Computed values

amorphous oxide of Ga and Zn in the atomic ratio 5:1, O atom (bonded to 3 Ga; 2.66 Å from the defect) (the lower in coupling of 2 such) at an O vacancy holding two H (charge 0; as two H on metals; the missing O was bonded to 3 Ga; nearest metals Ga at 1.7 Å, Ga at 1.9 Å, Ga at 2.3 Å, Ga at 3.3 Å and Ga at 3.4 Å) | HSE06 on r²SCAN geometries (remark: such values missed their lab check; a learned potential made the glass) | ¹⁷O NMR quadrupolar coupling parameter C_Q 4.08 MHz
amorphous indium gallium zinc oxide with an atomic ratio of In:Ga:Zn = 1:3:2, O atom (bonded to 1 In and 2 Ga; 2.83 Å from the defect) at an O vacancy (charge +2; the missing O was bonded to 3 Ga and 1 Zn; nearest metals Ga at 2.1 Å, Ga at 2.3 Å, Ga at 2.3 Å, Zn at 2.4 Å and Ga at 3.0 Å) | r²SCAN (remark: such values missed their lab check; a learned potential made the glass) | ¹⁷O NMR quadrupolar coupling parameter C_Q 5.54 MHz | asymmetry ηQ of the quadrupole coupling tensor 0.23